Simulation summary

| formula | symmetry | case | theory | remark | result |
|---|---|---|---|---|---|
| BAs | F-43m | in shear on (110) along [001], other stresses relaxed | DFT-r2SCAN | - | true shear stress τ at γ = 1.4% 2.19 GPa; true shear stress τ at γ = 3.5% 5.47 GPa; true shear stress τ at γ = 7% 10.9 GPa; true shear stress τ at γ = 10.5% 16.1 GPa; true shear stress τ at γ = 14% 21.1 GPa; true shear stress τ at γ = 17.5% 25.6 GPa |
| Al3Ta | I4/mmm, no. 139 | D022 structure, in shear on (001) along [110], other stresses relaxed | DFT-PBEsol | past the first instability in r2SCAN | true shear stress τ at γ = 21% 16.3 GPa; true shear stress τ at γ = 24.5% 16.6 GPa; true shear stress τ at γ = 28% 16.4 GPa; true shear stress τ at γ = 31.5% 16.2 GPa; true shear stress τ at γ = 35% 15.8 GPa |
| GeTe | R3m, no. 160 | polar rhombohedral structure, in shear on (11-20) along [-1101], other stresses relaxed | DFT-r2SCAN | the structure may change to another form before the highest stress | true shear stress τ at γ = 12.2% 2.70 GPa; true shear stress τ at γ = 14% 2.55 GPa |
| AlSb | F-43m | in shear on (111) along [1-10], other stresses relaxed | RPBE | - | true shear stress τ at γ = 21% 4.08 GPa; true shear stress τ at γ = 24.5% 4.36 GPa; true shear stress τ at γ = 28% 4.44 GPa; true shear stress τ at γ = 31.5% 4.34 GPa |
| Mo5Si3 | I4/mcm, no. 140 | W5Si3-type structure, in shear on (110) along [001], other stresses relaxed | DFT-r2SCAN | - | true shear stress τ at γ = 21% 17.4 GPa; true shear stress τ at γ = 24.5% 17.5 GPa; true shear stress τ at γ = 26.3% 17.6 GPa; true shear stress τ at γ = 28% 17.6 GPa; true shear stress τ at γ = 28.9% 17.3 GPa |
| Al3Ru2 | I4/mmm, no. 139 | Os2Al3-type structure, in shear on (110) along [1-10], other stresses relaxed | RPBE | - | true shear stress τ at γ = 1.4% 1.31 GPa; true shear stress τ at γ = 3.5% 3.29 GPa; true shear stress τ at γ = 7% 6.56 GPa; true shear stress τ at γ = 10.5% 9.54 GPa; true shear stress τ at γ = 14% 12.0 GPa; true shear stress τ at γ = 15.8% 12.9 GPa |